{"formula": "GaAl2PSbAs", "sg": "P1", "xc": "HSE06", "remark": "doubtful: it includes the strain energy of another functional's geometry", "mixing energy relative to GaAl2PAs2 and GaAl2PSb2 in the Cm structure [meV atom⁻¹]": 10.57}